Computed values

SeO3 in No. 63, at 2 GPa; HSE06+D3; theoretical bandgap energy 4.0 eV